a single Pd adatom on bare monoclinic ZrO2(-111); transition-state theory on HSE06//r2SCAN+rVV10 with r2SCAN+rVV10's prefactor (remark: the same calculation in r2SCAN+rVV10 missed its lab check on barriers); rate per path of hopping in the second easiest direction (25 °C): 820000 s⁻¹; rate per path of hopping in the second easiest direction (100 °C): 1.8e+07 s⁻¹; rate per path of hopping in the second easiest direction (250 °C): 6.3e+08 s⁻¹; rate per path of hopping in the second easiest direction (400 °C): 4.5e+09 s⁻¹
CaMgSi2O6 glass, reaction Si-O + NH3 → Si-NH2 + H-O of one molecule with one Si-O bond, at one 1.62 Å bond picked for a low transition state, with the attacked Si bonded to 4 O, and the leaving O to 1 Si, 2 Mg and 1 Ca at angles of 77°, 96° and 147° to the bond; r2SCAN+rVV10 (remark: this method missed its lab check on reaction energies; a learned potential made the glass; other bonds change too; the search is unsure in glasses with a metal; the attacked bond doesn't fully break); reaction energy (from the free gas and the empty glass, negative if favourable): 0.72 eV
S diffusing outward at the Pd(111) surface, S areal density 1.7 nm⁻², from the energetically preferred site 2.15–4.3 Å below the surface to that in the top 2.15 Å; rev-vdW-DF2 + harmonic transition-state theory (remark: not checked against measurements; the saddle leads to a state with a displaced host atom); log10 of the rate constant in s⁻¹ (200 °C): 6.4; log10 of the rate constant in s⁻¹ (300 °C): 7.6; log10 of the rate constant in s⁻¹ (400 °C): 8.4
α-quartz SiO2 (space group P3221), Ga on Si's site next to Mg on Si's site, charge 0, spin 1/2, about C1 symmetry, nucleus: Si with 4 O at 1.60 to 1.62 Å, 3.58 Å from the atom with the most spin; r2SCAN on HSE06 geometries; net spin on the atom (in its Voronoi cell): 0.000 electrons
cubic titanium(III) nitride (space group Fm-3m, cubic), dissolved Nb, chemical potentials bounded by the elemental phases or spontaneous vacancy formation, competing compounds not considered; optB86b-vdW on r2SCAN geometries (remark: not checked against measurements; this route is in doubt); equilibrium activation energy of diffusion as an interstitial, from its most stable site (Ti-rich): 11.31 eV; equilibrium activation energy of diffusion as an interstitial, from its most stable site (N-rich): 13.83 eV
aqueous cleavage of the Si-O bond of Si-OH at a corner of the cage Si4O6, whose other corners bear H (a cluster model of SiO2) by OH⁻, 3 additional explicit water molecules, 1 M etchant, associative mechanism; ωB97M-V/SMD//B3LYP-D4 (remark: this method missed its lab check); Gibbs energy of the product complex relative to the separated reactants (25 °C): -35.6 kJ/mol
clean Si(111)-2×2 with adatoms, reaction Sb(CH3)3(g) → Sb(CH3)2* + CH3* (dissociative adsorption; Sb(CH3)2 goes to the Si rest atom and CH3 to the Si adatom) at an adatom and the nearest rest atom (bare Si and bare Si), 1.54 nm² cell; r2SCAN+rVV10 (remark: this method missed its lab check on barriers; a spin crossing wasn't calculated; the path was followed in a higher electronic state); transition-state energy (relative to the separated reactants): -0.11 eV; reverse barrier: 2.49 eV
the intermediate in the aqueous cleavage of the In-As bond of In(OH)2(H2O)-AsH2 (a cluster model of InAs) by acid hydrolysis with H3O⁺, 4 further explicit waters, etchant at 1 mol/L, hydrolysis; at this point: with the bond whole and no new group other than water on the metal; B3LYP-D4/C-PCM; In-As distance (bond to the leaving group): 2.734 Å
hydroxylated alpha-Al2O3 (0001) carrying 15.3 × 10¹⁴ bridging OH/cm², band of the symmetric Mo-F stretch of F bonded to Mo (one mode per cell) at the reacting site after the step O-MoF5* + H2O → O-MoF4(OH)* + HF (earlier: MoF6 binds at O-H and loses F as HF), A_cell = 1.4 nm²; DFT-PBEsol (remark: the product may have lower forms); mean length of the stretching bonds: 1.895 Å
SiO2 on Si(001), Si dangling bond (backed by three Si, a centre of the Pb family) near the interface, 0.9 Å into the Si from interface 1, total charge 0, reaction: Si• + H2 → Si-H + H; r2SCAN + transition-state theory with a kT/h prefactor (remark: one path at one site in one model; the released atom ends up bonded, not free; the products have a lower arrangement; the same calculation in HSE06 missed its lab check); log10 of the zero-point-corrected reverse rate per second (at 125 °C): 10.8; log10 of the zero-point-corrected reverse rate per second (at 400 °C): 11.9
orthorhombic hafnium(IV) oxide (space group Pca21, orthorhombic), Y substituting for Hf paired with a missing O atom, charge +2, spin 1/2, on the O site with 3 Hf at a mean 2.10 Å, about C1 symmetry, nucleus: O with 3 Hf at 2.11 to 2.17 Å and 1 Y at 2.82 Å, 2.63 Å from the atom with the most spin; r2SCAN on HSE06 geometries (remark: the electron may be partly the host's own); quadrupole coupling eQVzz/h of ¹⁷O: -1.67 MHz; net spin on the atom (in its Voronoi cell): 0.040 electrons
dissociation of surface-bound SiClN(C(CH3)(NCH3))(CH3) into surface-bound SiN(C(CH3)(NCH3))(CH3) and Cl on Ni/Si-terminated NiSi(010) (axes b < a < c); harmonic transition-state theory on r2SCAN+rVV10//rev-vdW-DF2 (remark: the same calculation in rev-vdW-DF2 missed its lab check on barriers); log10 of the forward rate constant in s⁻¹ (200 °C): 7.6; log10 of the forward rate constant in s⁻¹ (300 °C): 8.6; log10 of the forward rate constant in s⁻¹ (400 °C): 9.3; log10 of the backward rate constant in s⁻¹ (300 °C, per site at unit coverages): 6.8
zinc-blende GaP (space group F-43m), N on P's site next to interstitial H, charge -1, C2v symmetry, local vibrational mode: the 2nd highest of 6; DFT-r2SCAN (remark: the cell may be too small); isotope shift of the harmonic wavenumber (D in place of the defect's H): -327.4 cm-1; harmonic H/D wavenumber ratio (D in place of the defect's H): 1.385; isotope shift of the harmonic wavenumber (¹⁵N in place of ¹⁴N at the defect's N): -1.1 cm-1
zinc-blende GaAs (space group F-43m), Ir on Ga's site, charge +1, spin 1/2, about C3v symmetry, nucleus: Ga with 4 As at 2.45 to 2.46 Å, 7.02 Å from the atom with the most spin, mean of 3 alike; r2SCAN on HSE06 geometries (remark: sensitive to the k-mesh); net spin on the atom (in its Voronoi cell): 0.004 electrons
RhCl3* → RhCl2* + Cl* on Al/Rh-terminated RhAl(110) with 4.9 preadsorbed C2H5 per nm², lateral cell area: 1.01 nm²; harmonic transition-state theory on rev-vdW-DF2 (remark: this method missed its lab check on clean surfaces' barriers; the layer rearranges into a higher form than its reference, and a lower one may exist; may be too fast, as any rise to the separated fragments isn't counted; further bonds break past the saddle); log10 of the forward rate constant in s⁻¹ (200 °C): 9.1; log10 of the forward rate constant in s⁻¹ (300 °C): 9.9; log10 of the forward rate constant in s⁻¹ (400 °C): 10.5; log10 of the reaction probability per collision from the gas (300 °C, if the layer doesn't block it): 0.0
cubic triniobium aluminide (space group Pm-3n, cubic), free-standing 1.24 nm thick (100) film, slab of 9 atomic layers ending in aluminum/niobium planes on both sides; PBEsol on rescaled r2SCAN geometries (remark: functionals differ widely on its moments); density of states at the Fermi level: 1.31 states/(eV atom)